First-principles data

Q: What does r²SCAN+rVV10 give for Rb₃Ag₂PdBr₉ (P3̄m1, #164)?
A: The L* value is 58, the a* (CIELAB colour) is 8, the b* is 37 and the chroma in the CIE L*a*b* colour space is 38.

Q: What does r²SCAN+rVV10 give for GaBi3 (Pm-3m)?
A: The modulus of elasticity in shear is 9.4 GPa, the tensile modulus is 26.6 GPa, the Poisson coefficient is 0.42, the crystal density is 10.1 g/cm³, the modulus of hydrostatic compression is 53.3 GPa and the universal anisotropy factor AU is 5.7.

Q: What does r²SCAN+U give for BaNi₄O₈ (R3̄m, #166)?
A: The Néel temperature TN is 4.5 K, the magnetic transition temperature (MFA) is 6.5 K, the Curie–Weiss temperature is -10 K and the energy span of the magnon dispersion is 2.1 meV.

Task: estimate the r²SCAN+rVV10 shifted to the HSE06 gap result for ClO2 (Pbca).
Answer: RI at 589 nm (along a) 1.38, refractive index n along [010] at λ = 589 nm 2.61 and refractive index nc at 589 nm 0.94

Q: What does r²SCAN+U shifted to the HSE06 gap give for Sr₃CrO₅ (I4/mcm, #140)?
A: The static index of refraction (electronic only) is 1.91, the electronic contribution to the dielectric constant is 3.65, the real part of the complex refractive index at 589 nm is 1.95, the long-wavelength birefringence is 0.054, the refractive-index anisotropy at 589 nm is 0.067 and the constringence is 27.

Q: What does hybrid DFT (HSE06) give for InSn₂VCl₈ (P1̄, #2)?
A: The calculated bandgap energy is 2.2 eV.

Task: estimate the DFT (r2SCAN) result for Y₅RuRh₄ (P4/mmm, #123).
Answer: mean Bader charge on yttrium atoms 1.59 e, mean Bader charge on ruthenium atoms -1.62 e and mean Bader charge on rhodium atoms -1.58 e

Q: What does r²SCAN+rVV10 give for Rb₂LiVS₄ (Fddd, #70)?
A: The m*_DOS (electrons) is 1.9 m_0, the CB effective density of states at 300 K is 6.4e+19 cm^-3, the energy separation between the two lowest conduction bands is 0.05 eV, the effective mass of a hole (m*h) is 2.1 m_0, the valence-band density-of-states effective mass is 3.6 m_0 and the effective density of states for holes at T = 300 K is 1.7e+20 cm^-3.

Task: estimate the DFT (r2SCAN) result for Cs₃KMg₂F₉ (P3̄m1, #164).
Answer: F 2p contribution to N(EF) in states per eV per F atom 1.26

Q: What does r²SCAN+U give for Pu₃F₈ (Pm3̄m, #221)?
A: The magnetic moment is 1.5 Bohr magnetons per atom.

Q: What does DFT (r2SCAN) give for LaRu₂B₆ (Immm, #71)?
A: The intraband plasma frequency is 3.81 eV, the Fermi velocity vF (rms) is 4.07 ×10⁵ m/s, the ρλ is 15.6 ×10⁻¹⁶ Ω m², the smallest principal plasma frequency is 3.15 eV, the maximum plasma energy ħω_p is 4.73 eV and the product of resistivity and electron mean free path along the most favourable axis is 10.8 ×10⁻¹⁶ Ω m².

Q: What does r²SCAN shifted to the HSE06 gap give for LiYHfS₄ (Imma, #74)?
A: The calculated excess of the optical onset over the energy gap is 0.29 eV, the photon energy at which the direct absorption coefficient reaches 10 μm⁻¹ is 3.32 eV, the α_direct at λ = 589 nm is 0.00 per μm and the limiting efficiency of a 0.5-micrometre-thick solar cell based on the direct absorption spectrum is 11.4 %.

Q: What does DFT (r2SCAN) give for Y₂NiSe (Cmcm, #63)?
A: The dNN(Ni–Ni) is 2.57 angstrom, the closest Y–Ni contact distance is 2.88 angstrom and the closest Y–Se contact distance is 2.88 angstrom.

Q: What does DFT (r2SCAN) give for Cs₂Na₂ThO₄ (C2/m, #12)?
A: The pressure coefficient of the band gap dE_g/dP is 125 meV/GPa, the calculated band gap volume deformation potential is -4.79 eV, the calculated volume deformation potential of the minimum direct band gap is -5.08 eV and the modulus of hydrostatic compression is 38.2 GPa.

Q: What does r²SCAN with spin–orbit coupling give for C₉H₁₅NO₄ (P1̄, #2)?
A: The Eg (r2SCAN+SOC) is 4.27 eV.

Q: What does DFT (r2SCAN) give for CaCu2Al5 (Immm)?
A: The ħω_p (intraband, unscreened) is 5.29 eV, the smallest principal Drude plasma energy ħω_p is 4.66 eV, the lowest bulk plasmon energy is 14.49 eV, the total solar absorptance of an opaque surface is 38 %, the luminous transmittance of a 10 nm thick film is 10 % and the width of the energy range where the principal components of Re ε differ in sign is 0.00 eV.

Task: estimate the r²SCAN shifted to the HSE06 gap result for NaAcCd₂O₄ (I4/mmm, #139).
Answer: static index of refraction (electronic only) 2.15, electronic contribution to the dielectric constant 4.60, real part of the complex refractive index at 589 nm 2.30, long-wavelength birefringence 0.003, refractive-index anisotropy at 589 nm 0.119 and photon energy at which the direct absorption coefficient reaches 1 μm⁻¹ 2.17 eV

Task: estimate the r²SCAN+rVV10 result for C₂₂H₁₂MnO₈ (P1̄, #2).
Answer: bulk-to-shear modulus ratio 2.38, longitudinal sound velocity vL 5.62 km s⁻¹, sound velocity vT (shear mode) 2.92 km s⁻¹, Debye velocity 3.27 km s⁻¹, Debye temp. 458 K and minimum lattice contribution to the thermal conductivity 1.4 W/m·K

Q: What does DFT (r2SCAN) give for Mg₅Ga (Amm2, #38)?
A: The bulk elastic modulus is 43 GPa.

Task: estimate the DFT (r2SCAN) result for Ti2RuPt5 (Pbam).
Answer: ΔHf -0.9 eV atom⁻¹

Q: What does DFT (r2SCAN) give for PdAuS₂ (R3̄m, #166)?
A: The L* value is 71, the a* (CIELAB colour) is 3, the b* is -1 and the chroma in the CIE L*a*b* colour space is 3.

Task: estimate the r²SCAN+rVV10 result for C₂H₄K₂N₂O₅ (P2₁/c, #14).
Answer: pressure coefficient of the band gap dE_g/dP -26.5 meV/GPa, calculated band gap volume deformation potential 0.64 eV, calculated volume deformation potential of the minimum direct band gap 0.61 eV and modulus of hydrostatic compression 24.1 GPa

Task: estimate the r²SCAN+rVV10 result for LaSBr (P21/c).
Answer: magnitude of e²qQ/h at the S site 1.67 MHz, highest zero-field quadrupole resonance frequency of the S nuclei 0.893 MHz, Br-site Vzz -8.68 ×10²¹ V/m², asymmetry parameter of the electric field gradient at Br 0.74, magnitude of e²qQ/h at the Br site 64.8 MHz and highest zero-field quadrupole resonance frequency of the Br nuclei 35.3 MHz

Task: estimate the r²SCAN+rVV10 result for Ba₃PtSb₂ (Pnma, #62).
Answer: 5p orbital population per Sb atom (occupied states) 4.6 and normalized first moment of the occupied Sb 5p projected density of states about the VBM -1.89 eV

Q: What does r²SCAN+U give for MgMnGe₂O₆ (C2/c, #15)?
A: The m*_DOS (electrons) is 0.37 m_0, the CB effective density of states at 300 K is 5.7e+18 cm^-3, the spacing of the two lowest conduction bands in the spin channel of the CBM is 2.10 eV, the effective mass of a hole (m*h) is 4.4 m_0, the valence-band density-of-states effective mass is 7.2 m_0 and the effective density of states for holes at T = 300 K is 4.9e+20 cm^-3.

Task: estimate the DFT (r2SCAN) result for dialuminum triselenide (Cc, #9).
Answer: elastic stiffness constant C46 -1.3 GPa

Q: What does DFT (r2SCAN) give for CrPd₄Au (C2/m, #12)?
A: The dNN(Pd–Pd) is 2.76 angstrom, the closest Cr–Pd contact distance is 2.77 angstrom and the closest Pd–Au contact distance is 2.77 angstrom.

Q: What does DFT (r2SCAN) give for Mg₁₄CrCu (Amm2, #38)?
A: The mean Mg Bader volume is 12.8 Å3, the mean Cr Bader volume is 50.0 Å3 and the mean Cu Bader volume is 46.6 Å3.

Q: What does hybrid DFT (HSE06) give for C₅H₁₁NO₅ (Cc, #9)?
A: The calculated min. direct gap is 6.96 eV and the calculated energy gap including spin-orbit interaction is 6.93 eV.

Task: estimate the DFT (r2SCAN) result for cubic perovskite SrNbO₃ (Pm3̄m, #221).
Answer: 4d orbital population per Nb atom (occupied states) 3.0, niobium 4d band centre (filled states only, Fermi level at zero) -5.60 eV, 2p orbital population per O atom (occupied states) 5.0 and oxygen 2p band centre (filled states only, Fermi level at zero) -6.17 eV

Task: estimate the r²SCAN+U+rVV10 result for CsLiCoI4 (P21/m).
Answer: mean atomic volume 38 Å³ per atom

Q: What does DFT (r2SCAN) give for Sr₂Ca₆Ru (Fm3̄m, #225)?
A: The mean Sr Bader volume is 41.1 Å3, the mean Ca Bader volume is 35.4 Å3 and the mean Ru Bader volume is 80.1 Å3.